Computed values

the Rh(CH2CHCH2)(CO)2 + BH3 → RhH(CO)2 + BH2CH2CHCH2 ligand-exchange transition state in the gas phase (step 1 of 2 along the singlet reaction coordinate) was studied in ωB97X-D3(BJ), where its Rh-C bond length (bond that breaks during the reaction) equals 2.14 angstrom, its Mayer bond order of the Rh–C bond broken in the reaction equals 1.78, its B-H bond length (bond that breaks during the reaction) equals 1.23 angstrom, its Mayer bond order of the B–H bond broken in the reaction equals 0.83, its Rh–H separation for the bond created by the reaction equals 2.05 angstrom and its MBO(Rh–H) for the bond formed during the reaction equals 0.14.
Within optB88-vdW//rev-vdW-DF2, the CH2C* + O* → CHC* + OH* step on the (321) surface of Mo (remark: not checked against measurements) is found to have a reaction energy with each species adsorbed separately of 0.08 eV.
The point defect Cl_{Si} in hafnium disilicide (HfSi2) (space group Cmcm) (4c Si position, closest atom Si at 2.58 Å) was studied in RPBE + defect scattering theory (remark: not checked against measurements), where its isotropic average of the dilute-limit defect resistivity per at.% equals 46.4 μΩ cm per at.%.
MgO (halite structure) (epitaxial (001) film, -2% in-plane biaxial strain, I4/mmm symmetry, axes a_pc ≤ b_pc) was studied in PBEsol (remark: the same calculation in PBEsol on the r2SCAN+rVV10 structure missed its lab check), where its ε_∞ along a equals 3.11, its electronic dielectric constant ε_∞ along b equals 3.11 and its c-axis electronic dielectric constant equals 3.20.
Within ωB97M-V//ωB97X-D3(BJ), In(SiH3)3⁺ → SiH3⁺ + In(SiH3)2 (gas phase) (remark: not checked against measurements) is found to have a 0 K dissociation energy of 2.62 eV.
A Zn atom (bonded to 4 O at 1.99 to 2.05 Å) in amorphous In-Ga-Zn oxide (In:Ga:Zn = 5:1:6) (defect-free, quenched sample 4) was studied in LAK on r2SCAN geometries (remark: such values missed their lab check; a learned potential made the glass), where its zinc-67 quadrupolar coupling C_Q equals 16.2 MHz.
Within r2SCAN + one-dimensional multiphonon theory with HSE06 coupling, interstitial W in wurtzite GaN (space group P63mc) (net spin 1 μB at charge +1 and 0 μB at charge 0) (remark: the same atoms are lower as another defect; other routes probably dominate; such values missed their lab check badly, and real capture can be far faster) is found to have an electron trapping cross-section at room temperature, direct multiphonon mechanism, trap charge +1 before capture of 4.9e-17 cm².
the gas-phase dissociation SnMe3(SiH3)⁺ → SnMe2(SiH3)⁺ + CH3 was studied in ωB97M-V//ωB97X-D3(BJ) (remark: not checked against measurements), where its 0 K dissociation energy equals 0.94 eV.
Within r²SCAN, an O atom (bonded to 2 Ga and 1 Zn; 3.93 Å from the defect) at an O vacancy holding one H (charge -1; as H on metal; the missing O was bonded to 3 In; nearest metals In at 1.6 Å, In at 1.9 Å, In at 2.1 Å, Zn at 3.0 Å and Zn at 3.3 Å) in amorphous InGaZnO4 of low density (4.75 g/cm³) (remark: not checked against measurements; a learned potential made the glass; it may ionize in a larger cell; metals trap two of the electrons, and in HSE06 such forms are almost never as stable as charge +1; without the cell's charged background, about 0.2 eV higher per unit of positive charge; with the core hole its sign may differ) is found to have an initial-state ΔBE(O 1s) vs. the O mean in the defect-free film of -0.17 eV and an initial-state chemical shift of the O 1s XPS binding energy from the same atom's defect-free value of -0.06 eV.
Within scalar-relativistic r2SCAN, an isolated pair of neutral Si and Sc atoms (lowest electronic state found, positive if the Sc end is positive) is found to have an electric dipole moment at an internuclear distance of 0.45 Å of 3.88 D, an electric dipole moment at an internuclear distance of 0.5 Å of 4.02 D, an electric dipole moment at an internuclear distance of 0.6 Å of 4.27 D, an electric dipole moment at an internuclear distance of 0.7 Å of 4.07 D, an electric dipole moment at an internuclear distance of 0.8 Å of 2.55 D and an electric dipole moment at an internuclear distance of 0.9 Å of 2.40 D.
Within RPBE on rescaled r2SCAN geometries, a suspended (11-20)-oriented film, 0.68 nm in thickness, of ruthenium metal (Ru) (space group P63/mmc) (5-atomic-layer-thick film) (remark: this method missed its lab check on elements' work functions) is found to have a work function of 4.30 eV.
one Ru atom on free-standing monolayer h-BN with a divacancy was studied in rev-vdW-DF2 on r2SCAN+rVV10 geometries (remark: the same calculation in r2SCAN+rVV10 missed its lab check), where its E_ads at the most favorable site, referenced to the isolated atom, positive for binding equals 8.69 eV and its energy change from an adatom on the pristine sheet to the most stable site equals -7.54 eV.
Within a mean-field microkinetic model on r2SCAN+rVV10//rev-vdW-DF2 (worse than guessing on published processes), TaSi2 growth on the Si-terminated TaSi2(10-12) surface by thermal ALD with sequential pulses of Ta(N(CH3)2)5, SiH4 and finally H2 (doses: 10 Pa for 2 s then 100 Pa for 10 s then 100 Pa for 10 s, with 5 s purges) (remark: this model missed its lab check; the model has no sink for the precursor's carbon, so any that stays limits growth; saturation is unsure, as dense layers rebuild the surface; no growth of TaSi2, with solid Si3N4 favoured; that may be false, as this functional puts deposition too far uphill) is found to have a net areal density of Si atoms added per cycle at 200 °C of 0.00 atoms/nm², a net areal density of Ta atoms added per cycle at 200 °C of 0.00 atoms/nm², a net areal density of Si atoms added per cycle at 300 °C of 0.00 atoms/nm² and a net areal density of Ta atoms added per cycle at 300 °C of 0.00 atoms/nm².
Within r²SCAN, rocksalt-structured AlN with substitutional Er at a cation fraction of 33.3% (fully relaxed Al32Er16N48 supercell, one special quasi-random structure) (remark: not checked against measurements) is found to have a unit-cell parameter a of 4.443 angstrom.
a single F-for-O substitution in an amorphous oxide with cation composition In:Ga:Zn = 2:3:1 (fourfold-coordinated O site, originally 1.86 Å from Ga, 2.05 Å from Zn, 2.10 and 2.30 Å from two In) was studied in DD-PBE0 (remark: a learned potential made the glass; not checked against measurements; one site in one model), where its (+/-) level's depth below the conduction band minimum equals -0.74 eV.
Within ωB97M-V/SMD//B3LYP-D4, the aqueous cleavage of the Ge-O bond of GeF3-OGe(OH)3 (a cluster model of GeO2) by HF2⁻ (3 further explicit waters, etchant at 1 mol/L, associative path) (remark: this method missed its lab check) is found to have a Gibbs free energy of association of the separated reactants into the reactant complex at 25 °C of 18.9 kJ/mol, a ΔG for forming the first intermediate, an adduct, from the separate reactants at 25 °C of -57.9 kJ/mol, a ΔG(separated reactants → transition state 2) for forming the Ge–O bond at 25 °C of -50.7 kJ/mol, a second-intermediate free energy referenced to the free reactants (adduct, 25 °C) of -82.2 kJ/mol, a free-energy change from the separated reactants to the third transition state at 25 °C (breaking of the Ge-O bond and transfer of 3 H) of -46.1 kJ/mol and a ΔG of the product complex vs. separated reactants (25 °C) of -102.5 kJ/mol.
A suspended (111)-oriented film, 1.19 nm in thickness, of elemental silver (Ag) (space group Fm-3m) (5 atomic layers thick, [10-1] transport at 300 K, states projected onto atom-centered spheres) was studied in r²SCAN, where its fraction of the ballistic conductance carried by layer 1 from the top equals 20.1 %, its fraction of the ballistic conductance carried by layer 2 from the top equals 19.8 % and its fraction of the ballistic conductance carried by layer 3 from the top equals 20.2 %.
AlF3* on Al-terminated Al3Ta(110) was studied in detailed balance with unit sticking on optB88-vdW//rev-vdW-DF2 (remark: the same calculation in rev-vdW-DF2 missed its lab check on binding energies), where its log10 k_des(200 °C) in s⁻¹ equals -8.2, its log10 k_des(300 °C) in s⁻¹ equals -3.9 and its log10 k_des(400 °C) in s⁻¹ equals -0.9.
La in place of Hf paired with a vacancy of O at the 180° domain wall on (100) in polar orthorhombic (Pca21) HfO2 (with the tetragonal pattern kept and the polar layers in register, charge +1, defect at (0.5, 0, 0.5) and (0.25, -0.25, 0.25) of the non-polar parent's cell, 3-fold O site, one defect per 51 Å² of wall) was studied in r2SCAN on r2SCAN+rVV10 geometries (remark: not checked against measurements; the defect changes its form as the wall passes; a layer can be half reversed, so the wall's places are only nominal; the wall slides freely from some places; the fixed cell favours places midway through a step; uncorrected for its images' field, which can attract the wall), where its defect binding energy at the domain wall, where positive values favour binding equals 0.320 eV.
Within scalar-relativistic r2SCAN, the helium–molybdenum neutral-atom pair in isolation (lowest-lying state found, measured from the free-atom dissociation limit) (remark: not checked against measurements) is found to have an interatomic potential at 0.7 Å of 73.99 eV, an interatomic potential at 0.8 Å of 46.89 eV, an interatomic potential at 0.9 Å of 30.49 eV, an interatomic potential at 1 Å of 20.01 eV, an interatomic potential at 1.1 Å of 13.25 eV and an interatomic potential at 1.2 Å of 8.918 eV.
SiCl(a) + H(a) → HCl(a) + Si(a) on Cu(111) was studied in r2SCAN+rVV10//rev-vdW-DF2 (remark: the same calculation in rev-vdW-DF2 missed its lab check; only an estimate, as no saddle converged), where its E_act vs. separately adsorbed reactants equals 1.70 eV.
wurtzite GaN with Sr on 8.33% of the cation sites and Sn on 8.33% of the cation sites (stress-free, one quasi-random Ga40Sr4Sn4N48 cell, uniform polarization reversal through the layered hexagonal structure) was studied in PBEsol (remark: the same calculation in r2SCAN+rVV10 missed its lab check; real films switch at far lower fields), where its E_c (intrinsic, max. path slope, forward) equals 37.6 MV/cm and its homogeneous-switching coercive field from the path's steepest slope, backward equals 34.8 MV/cm.
Within PBE0-D3(BJ)//ωB97X-D3(BJ), the gas-phase dissociative ionization e⁻ + AsH2(vinyl) → AsH2 + C2H3⁺ + 2 e⁻ (remark: not checked against measurements) is found to have an E_th (thermochemical, 0 K) of 11.69 eV.
Within ωB97M-V without VV10//ωB97X-D3(BJ), gaseous GaH(OiPr) (name: hydrido(isopropoxo)gallium) is found to have a permanent dipole moment (PDM) of 1.42 D.
Within r²SCAN, D513 Ni2Al3(11-20) with one adsorbed F atom per cell (135 Å² surface cell) is found to have a d_Al-F (mean, added atom–substrate bonds) of 1.87 angstrom.
Within r2SCAN+rVV10, the perovskite phase of KNbO3 (R3m symmetry, under stress-free conditions) (remark: not checked against measurements; one mode may be slightly unstable) is found to have an ECoN(Nb) of 5.4, a largest Nb displacement magnitude u_max from ideal positions of 0.18 angstrom and a largest O displacement magnitude u_max from ideal positions of 0.01 angstrom.
The etch step (*Si)GeH(OH)2 + HF(g) + H2O(g) → *SiH + GeHF(OH)2(g) + H2O(g) (HF breaking the last Ge-Si back bond, with H2O as the proton's relay) on H-terminated Si(111) (one H per surface Si atom) (supercell cross-section 1.15 nm²) was studied in HSE06-D3(BJ)//r2SCAN+rVV10 with a ωB97M-V cluster correction (remark: r2SCAN+rVV10 missed its lab check on barriers), where its E(TS) − E(adsorbed reactants) equals 2.02 eV, its E(TS) − E(separated reactants) equals 1.01 eV, its reverse activation barrier with respect to the adsorbed final state equals 1.92 eV and its effective barrier (largest energy rise from an earlier to a later state along the pathway, including desorption) equals 2.04 eV.
SiH3Cl adsorbed on a-Si2N2O with mixed termination (1.7 NH2 + 3.4 OH + 3.4 NH per nm²) (1.18 nm² slab cell, gas phase at 10 Pa) was studied in transition-state theory on HSE06-D3(BJ)//r2SCAN+rVV10 (remark: not checked against measurements; one patch of a glass that a learned potential made; the slab has a lower form), where its log10 θ_eq of the intact molecule at 250 °C, neglecting reactions equals -7.4.
Cu adatom on freestanding pristine 1H-MoS2 monolayer, biaxially stretched by 2% (at the relaxed adatom position) was studied in r2SCAN+rVV10, where its q_Bader(Cu) equals 0.58 e, its nearest-neighbour Cu–S distance equals 2.22 angstrom and its nearest-neighbour Cu–Mo distance equals 2.65 angstrom.
Within transition-state theory with Eckart tunneling on ωB97M-V//ωB97X-D3(BJ), the gas-phase protolysis Ru(CH3)Cp(CO)2 + HCl → RuCpCl(CO)2 + CH4 (remark: this method missed its lab check on rates; one step's saddle wasn't found in DFT) is found to have a log₁₀ reaction probability per collision (100 °C, high-pressure limit) of -15.2, a log₁₀ reaction probability per collision (200 °C, high-pressure limit) of -12.8, a log₁₀ reaction probability per collision (300 °C, high-pressure limit) of -11.3 and a log₁₀ reaction probability per collision (400 °C, high-pressure limit) of -10.1.
Within ωB97M-V/C-PCM//B3LYP-D4, the aqueous cleavage of the Si-O bond of SiH2(OH)-OSiH3 (a cluster model of hydrogen silsesquioxane) by water (helped by H3PO4) (plus 3 explicit H2O, etchant conc. 1 M, proceeding associatively) (remark: this method missed its lab check; the change with temperature is unreliable) is found to have a common logarithm of the transition-state theory (TST) rate per bond per second in 1 molar etchant at 80 °C of -1.0 and a common logarithm of the transition-state theory (TST) rate per bond per second in 1 molar etchant at 160 °C of -0.4.
Within rev-vdW-DF2, SiOC(CH3)(CHC(CH3)(O))_ad → acac_ad + Si_ad on iridium (111) (acac: acetylacetonate) (remark: this method missed its lab check) is found to have a reaction barrier measured from the adsorbed reactant of 0.60 eV.